Simulation summary

CsAgSnCl6 (P312), +6.75% shear strain between [11-20] and [1-100] by PBEsol -> total energy per atom referenced to zero strain 2.022 meV per atom, tangential stress 0.288 GPa
rhombohedral ordered Sc₀.₂₅Al₀.₇₅N (R3m), +1.5% biaxial strain in the (0001) plane by PET-MAD-S 1.6 (machine-learned potential) -> total energy per atom referenced to zero strain 6.488 meV per atom, average in-plane stress (σxx + σyy)/2 (tensile > 0) 5.968 GPa
rhombohedral ordered ZnS₀.₂Te₀.₈ (R3m), +1.12% shear strain between [11-20] and [0001] by PET-MAD-S 1.6 (machine-learned potential) -> total energy per atom referenced to zero strain 0.244 meV per atom, tangential stress 0.262 GPa
zinc aluminate spinel, -3% biaxial strain in the (110) plane, other dimensions held by optB88-vdW -> total energy per atom referenced to zero strain 26.12 meV per atom, average in-plane stress (σxx + σyy)/2 (tensile > 0) -15.10 GPa
trigonal ordered Mg₀.₅Zn₀.₅S (P3m1), +3% uniaxial strain along [1-100] by MS1 -> total energy per atom referenced to zero strain 5.258 meV per atom, tension-positive uniaxial stress 2.506 GPa
alpha-lithium oxide, +2.25% shear strain between [001] and [110] by optB88-vdW -> total energy per atom referenced to zero strain 0.757 meV per atom, tangential stress 1.295 GPa
orthorhombic ordered InTe₀.₅S₀.₅ (Pmn2₁), +1% uniaxial strain along [001] by PBEsol (remark: doubtful: it relaxed to a cell whose proportions differ from the given one's by over 8%) -> total energy per atom referenced to zero strain 0.639 meV per atom, tension-positive uniaxial stress 0.744 GPa
β-beryllium oxide, -1.2% biaxial strain in the (100) plane by PET-OMat-S+D3(BJ) (machine-learned potential) -> total energy per atom referenced to zero strain 2.461 meV per atom, average in-plane stress (σxx + σyy)/2 (tensile > 0) -4.646 GPa